| Crystal | Symmetry | Case | Method | Remark | Result |
|---|---|---|---|---|---|
| B1 NY | - | - | r2SCAN + spin-orbit coupling | The undoped crystal's own electrons and holes change the coefficient by 10 μV/K or more up to 10¹⁸ per cm³ at 600 K and up to 10¹⁹ at 900 K, and the second set's often at heavier doping and lower temperature too. Those values, of which some even have their sign reversed, hang on the gap, and on giving electrons and holes the same relaxation time. r2SCAN usually makes a gap too narrow. HSE06 gives these bands a gap of 1.07 eV | intrinsic carrier concentration ni at T = 300 K 3.3e+14 cm⁻³; intrinsic carrier concentration ni at T = 600 K 2.4e+17 cm⁻³; intrinsic carrier concentration ni at T = 900 K 3e+18 cm⁻³ |
| AgKO6P2 | P21/c, No. 14 | - | r2SCAN | - | high-frequency edge of the phonon DOS 1314 cm^-1; highest Γ-point LO phonon wavenumber 1314 cm^-1; average phonon frequency ⟨ω⟩ 450 cm^-1; equivalent Debye temperature for the first phonon frequency moment 863 K; widest phononic band gap 87 cm^-1; vibrational zero-point energy 83.7 meV atom⁻¹ |
| PbRb2Se4Th | P2/m, No. 10 | - | r2SCAN+rVV10 | - | u_rms(Th) along a at 298 K 0.093 Å; rms displacement of Th along the b axis at 298 K 0.081 Å; √⟨u_c²⟩ of Th at 298 K 0.098 Å; u_rms(Se) along a at 298 K 0.108 Å; rms displacement of Se along the b axis at 298 K 0.104 Å; √⟨u_c²⟩ of Se at 298 K 0.106 Å |
| MgO | P63mc, No. 186 | calculated at 600 K | r2SCAN | - | percentage ratio of third-order to harmonic forces under classical thermal sampling 24; four-phonon scattering as a percentage of all scattering of heat-carrying phonons 10; wave-like tunneling share of κL in percent 1 |
| CaO4Rh2 | Pnma, No. 62 | - | r2SCAN | - | F_vib(50 K) 70 meV atom⁻¹; F_vib(100 K) 69 meV atom⁻¹; F_vib(200 K) 62 meV atom⁻¹; F_vib(298 K) 49 meV atom⁻¹; F_vib(600 K) -29 meV atom⁻¹; F_vib(1000 K) -186 meV atom⁻¹ |
| ordered Ba0.25Ca0.75Se | P63/mmc, No. 194 | calculated at 300 K | r2SCAN+rVV10 | - | κ_lat 4.8 W m⁻¹ K⁻¹; lattice contribution to thermal conductivity in the isotopically pure limit 5.0 W m⁻¹ K⁻¹; lattice thermal conductivity including grain-boundary scattering (100 nm grains) 3.5 W m⁻¹ K⁻¹; lattice thermal diffusivity αL 3.4 mm²/s; constant-volume heat capacity 1.42 MJ/(m³ K); anharmonic linewidth/frequency (heat-capacity-weighted, %) 0.97 |
| BaC2MgO6 | R-3m, No. 166 | conduction electrons | r2SCAN + spin-orbit coupling | - | thermopower at 600 K for a doping level of 1e+18 cm⁻³ -606 uV/K; thermopower at 600 K for a doping level of 1e+19 cm⁻³ -409 uV/K; thermopower at 600 K for a doping level of 1e+20 cm⁻³ -224 uV/K; thermopower at 600 K for a doping level of 1e+21 cm⁻³ -85 uV/K |
| CuO4S | C2/c, No. 15 | calculated at 300 K | r2SCAN | - | a-axis κph within one 100 nm crystallite 5.4 W m⁻¹ K⁻¹; κL along b in a single 100 nm grain 1.8 W m⁻¹ K⁻¹; lattice thermal conductivity along the c axis within a single 100 nm grain 3.8 W m⁻¹ K⁻¹ |
| F8LiNaY2 | Cmcm, No. 63 | - | r2SCAN | has imaginary modes; without LO-TO splitting | highest phonon wavenumber at q = 0 (without LO–TO splitting) 555 cm^-1 |
| FLiO4PV | P-1, No. 2 | - | r2SCAN+U | - | cV(298 K) 0.792 kJ/(kg K) |
| CrKO8S2 | P-3, No. 147 | - | HSE06 | - | electronic part of the relative permittivity (εel) 2.67; index of refraction 1.63; birefringence Δn 0.051; sub-bandgap reflectance 0.058; electronic polarizability 13.5 Å³ per formula unit |
| CoCuF6Mg | C2/c, No. 15 | calculated at 600 K | r2SCAN+U | - | median heat-carrier MFP 3.3 nm; κ-weighted median phonon speed 2.6 km/s; median lifetime of heat-carrying phonons 1.2 ps |
| CrPS3Te | C2/m, No. 12 | calculated at 300 K | r2SCAN+rVV10 | - | median heat-carrier MFP 72 nm; κ-weighted median phonon speed 2.3 km/s; median lifetime of heat-carrying phonons 28 ps |
| Ba2ZnSbP | P21/m | - | r2SCAN+rVV10 and r2SCAN | - | frequency of the strongest IR mode 342 cm^-1; intensity of the strongest infrared line 576 km/mol; combined IR intensity of all vibrational modes 1901 km/mol; highest polar LO phonon frequency 370 cm^-1 |
| La2PdS3 | C2/c, No. 15 | hole transport | HSE06 + spin-orbit coupling | - | thermopower at 600 K for a doping level of 1e+18 cm⁻³ 648 uV/K; thermopower at 600 K for a doping level of 1e+19 cm⁻³ 450 uV/K; thermopower at 600 K for a doping level of 1e+20 cm⁻³ 254 uV/K; thermopower at 600 K for a doping level of 1e+21 cm⁻³ 72 uV/K |
| NbO2 | P21/c, No. 14 | calculated at 600 K | r2SCAN | - | median heat-carrier MFP 11 nm; κ-weighted median phonon speed 3.5 km/s; median lifetime of heat-carrying phonons 3.1 ps |
| BiCrGaO6 | P42nm, No. 102 | calculated at 300 K | r2SCAN | - | percentage ratio of third-order to harmonic forces under classical thermal sampling 14; four-phonon scattering as a percentage of all scattering of heat-carrying phonons 4; wave-like tunneling share of κL in percent 6 |
| Bi2Sr2Te5 | P-3m1, No. 164 | - | r2SCAN+rVV10 | without LO-TO splitting | highest phonon wavenumber at q = 0 (without LO–TO splitting) 163 cm^-1 |
| Br9Rb3Sb2 | P-3m1, No. 164 | - | r2SCAN + spin-orbit coupling | - | intrinsic carrier concentration ni at T = 900 K 1.5e+15 cm⁻³ |
| Cl3O8Rb3S2Sn2 | C2/m, No. 12 | - | r2SCAN | - | F_vib(50 K) 61 meV atom⁻¹; F_vib(100 K) 56 meV atom⁻¹; F_vib(200 K) 36 meV atom⁻¹; F_vib(298 K) 8 meV atom⁻¹; F_vib(600 K) -115 meV atom⁻¹; F_vib(1000 K) -333 meV atom⁻¹ |
| AgO4PZn | P21/c, No. 14 | - | r2SCAN | - | rms atomic displacement of silver per Cartesian direction at 298 K 0.137 Å; rms atomic displacement of zinc per Cartesian direction at 298 K 0.103 Å; rms atomic displacement of phosphorus per Cartesian direction at 298 K 0.095 Å; rms atomic displacement of oxygen per Cartesian direction at 298 K 0.127 Å |
| Be2F5Rb | C2, No. 5 | hole transport | HSE06 + spin-orbit coupling | The holes are so heavy that they may hop rather than move in bands, which the calculation assumes | max. power factor/τ (T = 300 K) 14 ×10¹⁰ W/(m K² s); max. power factor/τ (T = 600 K) 14 ×10¹⁰ W/(m K² s); max. power factor/τ (T = 900 K) 13 ×10¹⁰ W/(m K² s) |
| Dy2S5Sn | Pbam, No. 55 | - | r2SCAN | - | electronic part of the relative permittivity (εel) 8.92; ionic dielectric constant ε_ion 11.4; index of refraction 2.99; birefringence Δn 0.131; sub-bandgap reflectance 0.248; electronic polarizability 28.8 Å³ per formula unit |
| ZnSnAs2 | R3m | at 300 K | r2SCAN+rVV10 | - | frequency at which the normalised accumulated lattice thermal conductivity for 100 nm crystallites reaches 50% 58 cm^-1; frequency at which the normalised accumulated lattice thermal conductivity for 100 nm crystallites reaches 90% 108 cm^-1 |
| Cl2FTb | C2/c, No. 15 | calculated at 600 K | r2SCAN | - | frequency at which the normalised accumulated lattice thermal conductivity reaches 50% 55 cm^-1; frequency at which the normalised accumulated lattice thermal conductivity reaches 90% 186 cm^-1 |
| BaCuErSe3 | Cmcm, No. 63 | calculated at 300 K | r2SCAN+rVV10 | - | lattice thermal conductivity along the a axis 3.6 W m⁻¹ K⁻¹; b-axis lattice thermal conductivity 1.6 W m⁻¹ K⁻¹; lattice thermal conductivity along the c axis 1.9 W m⁻¹ K⁻¹ |
| CrO6SnZr | P42nm, No. 102 | calculated at 300 K | r2SCAN+U | - | lattice thermal conductivity along the a axis 9.4 W m⁻¹ K⁻¹; b-axis lattice thermal conductivity 9.4 W m⁻¹ K⁻¹; lattice thermal conductivity along the c axis 7.3 W m⁻¹ K⁻¹ |
| KTeOF3 | P42/n | - | r2SCAN | - | frequency of the strongest IR mode 374 cm^-1; intensity of the strongest infrared line 313 km/mol; combined IR intensity of all vibrational modes 1918 km/mol; highest polar LO phonon frequency 708 cm^-1 |
| O3PdZn | R-3, No. 148 | - | r2SCAN | - | high-frequency edge of the phonon DOS 658 cm^-1; highest Γ-point LO phonon wavenumber 646 cm^-1; average phonon frequency ⟨ω⟩ 368 cm^-1; equivalent Debye temperature for the first phonon frequency moment 707 K; widest phononic band gap 89 cm^-1; vibrational zero-point energy 68.5 meV atom⁻¹ |
| BiF5 | C2/c, No. 15 | - | r2SCAN and r2SCAN+rVV10 | - | highest polar LO phonon frequency 630 cm^-1 |
| Cs2U2O7 | C2/m | - | HSE06 | - | electronic part of the relative permittivity (εel) 3.35; index of refraction 1.83; birefringence Δn 0.139; sub-bandgap reflectance 0.086; electronic polarizability 23.0 Å³ per formula unit |
| Sn2SeS | P21/m | at 300 K | r2SCAN+rVV10 | - | lattice thermal conductivity along the a axis 1.3 W m⁻¹ K⁻¹; b-axis lattice thermal conductivity 3.0 W m⁻¹ K⁻¹; lattice thermal conductivity along the c axis 0.89 W m⁻¹ K⁻¹ |